First-principles data

[DFT (r2SCAN)] 4H-AlN, (112̄0) slab, outermost layer AlN, subsurface AlN, from the bulk band edges: electron affinity = 1.63 eV; vs experiment: AlN (phase not stated): electron affinity = 1.9 eV (clean surface, approximate)